According to HSE, TaNbV10 in C2/m has a formation energy of 0.03 eV per atom.
At the r2SCAN+D3(BJ) level, Zr4O4Te3S in Cm shows a formation energy of -2.32 eV per atom.
According to MACE-MPA-0 (machine-learned potential), Ca4CuAg3Co2O4S4 in C222 has a highest Γ-point phonon frequency of the simulation cell of 492.7 1/cm.
According to PBEsol+DMFT, La3FeAu(010) surface in C2/m, No. 12 (3.8-Å-thick slab) has a maximum PM-phase persistent d-shell moment of 0.077 μ_B, a max. d-shell μ_inst of 1.690 μ_B and a quasiparticle mass enhancement factor m*/m_b of 1.038.
According to HSE, MgHgS2(010) surface in Pmc2_1, No. 26 (21.0-Å-thick slab) has a conduction band minimum below the vacuum level of 4.49 eV.
According to DFT-LDA, MgZn3Se3Te(11-20) surface in R3m, No. 160 (10.3-Å-thick slab) (remark: doubtful: it includes the strain energy of another functional's geometry) has a specific surface energy of 0.45 J/m2.
According to GGA-PBEsol, BaPt2In in P6_3/mmc, No. 194 has a volume of 25.2 Å^3/atom.
At the HSEsol level, Cd5ZnTe6(10-10) surface in P31m, No. 157 (13.6-Å-thick slab) shows a VBM depth below vacuum of 5.80 eV.
At the HISS level, Co2Ni2GeSi3 in Fmm2 shows a magnetization M of 0.26 μB per atom.
According to HISS, S substituting for Te (3-fold site) in hexagonal Sb2Te in P-3m1 (1 in 12) (remark: doubtful) has a density of electronic states g(E) within roughly 0.4 eV on either side of the Fermi level of 0.104 states/eV per atom.
According to DFT-LDA, neutral V_Al (site 1 of 2) in Ag2Al in Cm, No. 8 (Al-rich limit, 36-atom supercell) (remark: doubtful: it includes the strain energy of another functional's geometry) has a ΔE_f of 1.48 eV.
At the GGA-PBEsol level, neutral V_Co in ScCoPdAl in F-43m, No. 216 (32-atom host supercell, chemical potentials taken from the elemental phases) shows a ΔE_f of 0.37 eV.